{"compound": "corundum (Al2O3)", "system": "palladium-for-aluminum substitution (Pd_Al), charge -2, spin 1/2, about C1 symmetry, nucleus: O with 3 Al at 1.77 to 1.88 Å and 1 Pd at 2.43 Å, 2.43 Å from the atom with the most spin", "method": "DD-PBE0 on HSE06 geometries", "a_iso(¹⁷O) [MHz]": -3.07, "anisotropic ¹⁷O hyperfine coupling constant b (A∥ = a + 2b) [MHz]": -1.80, "CQ(¹⁷O) [MHz]": 3.29, "spin density integrated over the atom's Voronoi cell [electrons]": 0.006}
{"compound": "amorphous InGaZnO4 quenched at 3 K/ps", "system": "O atom (neighbours Ga at 1.91 Å (which has 5 O), In at 2.07 Å (5 O), In at 2.12 Å (5 O); 2.42 Å from the defect) at an O vacancy (charge +2; the missing O was bonded to 3 In and 1 Zn; nearest metals In at 2.2 Å, In at 2.3 Å, In at 2.6 Å, Zn at 2.7 Å and Ga at 3.1 Å), 1 eV smearing, energy calibration from the experimental ZnO peak position", "method": "LAK with a full core hole on r²SCAN geometries", "remark": "not checked against measurements; a learned potential made the glass", "cross section at the 1st of 5 maxima in the O K-edge NEXAFS spectrum [Mb]": 0.79, "X-ray absorption cross-section σ at the 2nd of 5 O K-edge peaks [Mb]": 0.78, "O K-edge XANES intensity at the top of peak 3 of 5 (as a cross section) [Mb]": 0.76, "peak absorption cross section σ_peak at the oxygen K edge (4th peak out of 5) [Mb]": 0.75, "peak absorption cross section σ_peak at the oxygen K edge (5th peak out of 5) [Mb]": 0.37}
{"compound": "the aqueous cleavage of the Zn-Se bond of Zn(OH)(H2O)2-SeH (a cluster model of ZnSe) by H3PO4", "system": "3 further explicit waters, etchant at 1 mol/L, a path on which the metal first binds the new group", "method": "ωB97M-V/SMD//B3LYP-D4", "remark": "this method missed its lab check; includes the metal's uptake of water; the metal may hold too few waters", "electronic energy of the pre-reaction complex with respect to the separated reactants [kJ mol⁻¹]": -128.7, "Eel(TS1, Zn-O formation) − Eel(separated reactants) [kJ mol⁻¹]": -109.1, "electronic energy of the intermediate (bond intact, new non-water ligand on the metal) relative to separated reactants [kJ mol⁻¹]": -133.7, "electronic energy ΔE of the second TS (rupture of the Zn–Se bond) measured from the separated reactants [kJ mol⁻¹]": -82.1, "electronic energy of the post-reaction complex with respect to the separated reactants [kJ mol⁻¹]": -101.6}
{"compound": "RhCl(CO)2* dissociation into RhCl(CO)* and CO* on Rh(211) with 7.5 preadsorbed NH per nm²", "system": "surface cell area 1.07 nm²", "method": "harmonic transition-state theory on optB88-vdW//rev-vdW-DF2", "remark": "the same calculation in rev-vdW-DF2 missed its lab check on clean surfaces' barriers; the layer rearranges into a higher form than its reference, and a lower one may exist; an adsorbed state may be short-lived; may be too fast, as any rise to the separated fragments isn't counted", "200 °C forward rate constant, log10(k/s⁻¹)": 10.8, "300 °C forward rate constant, log10(k/s⁻¹)": 11.2, "400 °C forward rate constant, log10(k/s⁻¹)": 11.5}
{"compound": "SiH3N(CH3)2 adsorbed on Si-terminated tetragonal MoSi2(112) precovered with 8.1 Cl per nm²", "system": "1.24 nm² cell", "method": "optB88-vdW//rev-vdW-DF2", "remark": "the same calculation in rev-vdW-DF2 missed its lab check on clean surfaces; the surface itself rearranges; the layer has a lower arrangement that the search missed; may include a further rebuilding of the surface; it binds differently on the clean surface", "shift in adsorption energy vs. the clean surface (positive if weaker) [eV]": 0.64}
{"compound": "4H-SiC", "system": "gallium–hydrogen defect pair (Ga_Si–H_i), at a cubic (k) Si lattice site, total spin moment 1 μB in the -1 charge state and 0 μB in the -2 charge state", "method": "r²SCAN + one-dimensional multiphonon theory with HSE06 coupling", "remark": "one charge is never the lowest (negative U); the pair isn't bound at some charges; from an extrapolated curve; other routes probably dominate; such values missed their lab check badly, and real capture can be far faster", "direct multiphonon hole capture cross-section at room temperature, charge state -2 [cm²]": 3.4e-16}
{"compound": "BN", "space_group": "F-43m, No. 216", "system": "manganese-for-boron substitution (Mn_B), net magnetization 3 μB (q = +1), 4 μB (q = 0), metastable geometry for q = +1", "method": "HISS", "remark": "such values missed their lab check", "Franck–Condon relaxation energy in charge state +1 after a vertical transition from charge state 0 [eV]": 0.60, "mean number of phonons emitted (Huang–Rhys factor) on relaxing in charge state +1 from the charge 0 geometry": 7.7, "effective vibrational energy ħΩ of the charge +1 state along the +1/0 configuration coordinate [meV]": 66, "Franck–Condon relaxation energy in charge state 0 after a vertical transition from charge state +1 [eV]": 0.64, "mean number of phonons emitted (Huang–Rhys factor) on relaxing in charge state 0 from the charge +1 geometry": 7.9, "effective vibrational energy ħΩ of the charge 0 state along the +1/0 configuration coordinate [meV]": 70}
{"compound": "hafnon (HfSiO4)", "system": "cobalt-for-hafnium substitution (Co_Hf), charge 0, spin 5/2, about Cs symmetry, nucleus: O with 1 Si at 1.64 Å, 1 Co at 2.12 Å and 1 Hf at 2.22 Å, 2.12 Å from the atom with the most spin", "method": "DD-PBE0 on HSE06 geometries", "a_iso(¹⁷O) [MHz]": -14.1, "anisotropic ¹⁷O hyperfine coupling constant b (A∥ = a + 2b) [MHz]": -1.81, "CQ(¹⁷O) [MHz]": 3.92, "spin density integrated over the atom's Voronoi cell [electrons]": 0.084}
{"compound": "a-InGaZnO (In:Ga:Zn = 2:1:1)", "system": "In atom (bonded to 6 O; 3.26 Å from the defect) at an O vacancy holding one H (charge -1; as H on metal; the missing O was bonded to 1 In and 2 Ga; nearest metals Ga at 1.9 Å, Ga at 2.0 Å, In at 2.3 Å, In at 3.0 Å and Zn at 3.5 Å)", "method": "LAK on r²SCAN geometries", "remark": "such values missed their lab check, which had only other elements; a learned potential made the glass; it may ionize in a larger cell; metals trap two of the electrons, and in HSE06 such forms are almost never as stable as charge +1", "nuclear quadrupole interaction constant C_Q(¹¹⁵In) [MHz]": -169}
{"compound": "reaction in water in which HO2⁻ oxidizes the Ge-H bond of Ge(GeH3)(SiH3)2-H (a molecular model of SiGe)", "system": "extra explicit H2O: 3, etchant: 1 mol/L, mechanism: one-step oxidation", "method": "ωB97M-V/SMD//B3LYP-D4", "remark": "this method missed its lab check; probably too high, as this functional overestimates saddles with a long O-O bond", "transition-state free energy relative to infinitely separated reactants at 25 °C (Ge–O and H–O bonds form as Ge–H and O–O bonds break) [kJ mol⁻¹]": 130.2}
{"compound": "pristine (101) facet of anatase TiO2", "system": "C atom (bonded to 3 H and C) of intact adsorbed EtCOOH, coverage 0.86 × 10¹⁴ cm⁻²", "method": "r²SCAN ΔSCF on r²SCAN+rVV10 geometries", "remark": "not checked against measurements", "C 1s core-level shift relative to C bonded to 3 H and C in gas-phase EtCOOH [eV]": -0.42, "initial-state part of the C 1s shift (relative to C bonded to 3 H and C in gaseous EtCOOH) [eV]": 0.86, "final-state (screening) part of the C 1s shift (relative to C bonded to 3 H and C in gaseous EtCOOH) [eV]": -1.28}
{"compound": "a-InGaZnO (In:Ga:Zn = 3:1:2)", "system": "O atom (bonded to 3 In and 1 Ga; 3.21 Å from the defect) at an O vacancy holding one H (charge +1; as H on metal; the missing O was bonded to 1 In and 2 Zn; nearest metals Zn at 1.9 Å, Zn at 2.0 Å, In at 2.1 Å, In at 3.3 Å and Ga at 3.4 Å)", "method": "r2SCAN", "remark": "such values missed their lab check; a learned potential made the glass", "¹⁷O QCC (C_Q) [MHz]": 2.62, "asymmetry parameter η of the electric field gradient tensor": 0.87}
{"compound": "vacant O site near the interface of SiO2 on both polar faces of Al0.25Ga0.75N", "system": "Al0.25Ga0.75N(0001) metal face/a-SiO2 interface 1, 5.6 Å into the SiO2, at a site bonded to 2 Si", "method": "HSE06", "remark": "one site in one model; not converged with the cell's size; this method missed its lab check; includes rebonding", "optical (vertical) defect level for charge +1 → +2, referenced to the valence band edge of Al0.25Ga0.75N [eV]": 0.57, "E_relax after vertical transition (+1 → +2) [eV]": 2.22, "mass-weighted displacement ΔQ between charge states +2 and +1 [amu^½ Å]": 21.3}
{"compound": "WC", "space_group": "P-6m2, No. 187", "system": "germanium diffusion by exchange with a vacancy, W-site substitutional–vacancy pair, vacancy also on the W site", "method": "r2SCAN", "Q_Bader(Ge), lowest-energy state [e]": 1.35, "m_Ge, lowest-energy state [Bohr magnetons]": 0, "relaxation volume Ω_rel of the lowest-energy state [Å3]": 1.6, "shortest Ge–C interatomic distance in the most stable configuration [Å]": 1.87}
{"compound": "zinc-blende Si0.5Ge0.5", "space_group": "F-43m, No. 216", "system": "cobalt-for-silicon substitution (Co_Si), an ordered alloy, charge 0, spin 1/2, about C3v symmetry, nucleus: Si with 4 Ge at 2.39 to 2.40 Å, 3.92 Å from the atom with the most spin, mean of 3 alike", "method": "r²SCAN on HSE06 geometries", "remark": "may be spin-contaminated", "spin density integrated over the atom's Voronoi cell [electrons]": 0.004}
{"compound": "rutile SnO2", "space_group": "P42/mnm, No. 136", "system": "tantalum–vacancy defect pair (Ta_Sn–V_Sn), charge -2, spin 1/2, about C1 symmetry, nucleus: Ta with 6 O at 1.82 to 2.15 Å, part of the defect, 5.03 Å from the atom with the most spin", "method": "HSE06", "remark": "transition-metal guests' couplings missed their lab check; the PAW potential made test molecules' isotropic parts too large; the isotropic part lacks core polarization; in a test radical the isotropic part was over 25% off the all-electron value", "smallest-magnitude principal value of the ¹⁸¹Ta hyperfine coupling tensor [MHz]": -0.10, "¹⁸¹Ta principal hyperfine constant of second-largest magnitude [MHz]": 0.11, "tantalum-181 principal hyperfine parameter of greatest magnitude [MHz]": -0.13}